Simulation summary

| Formula | Symmetry | Functional | Magnetic moment per atom [Bohr magnetons per atom] |
|---|---|---|---|
| half-Heusler HfCoSb | - | r2SCAN+rVV10 | 0.0 |
| CuTaS3 | Pnma | r²SCAN | 0.0 |
| ZrGe₂N₄ | R-3m | r2SCAN+rVV10 | 0.0 |
| RbNaHfF₆ | P-1 | LDA | 0.0 |
| Zr₂N₂Te | P-3m1 | r²SCAN | 0.0 |
| VAlB4 | P6/mmm | r²SCAN | 0.0 |
| CdO | Fm-3m | r²SCAN | 0.0 |
| BaBiO2Br | P4/nmm | r2SCAN+rVV10 | 0.0 |